* O vacancy with 2 F added, near the interface between amorphous SiO$_{2}$ and the amorphous InGaZnO$_{4}$ beneath it (model 2), a-InGaZnO$_{4}$ side of interface 1, d = 1.2 Å: DFT (r2SCAN) (remark: one site in one model; the defect moves or rebonds away from this site; a nearby site is lower; a lower structure may be missing; not checked against measurements) passivation reaction energy (negative if exothermic) exchanging atoms with F2 molecules (Fermi level at mid-gap of amorphous InGaZnO4) -6.53 eV, passivation reaction energy (negative if exothermic) from 2 HF, releasing H2 (Fermi level at mid-gap of amorphous InGaZnO4) -0.89 eV